Au3In4 [I-43d], neutral In vacancy, 28-atom cell by r2SCAN => average outward breathing displacement of the defect's nearest neighbours -0.037 Å, largest host-atom relaxation distance 0.490 Å
Ni$_{3}$Mn [I4/mmm, tetragonal], neutral antisite Ni on the Mn sublattice, 32-atom cell by r2SCAN (remark: not the ground state) => average outward breathing displacement of the defect's nearest neighbours -0.037 Å, largest host-atom relaxation distance 0.040 Å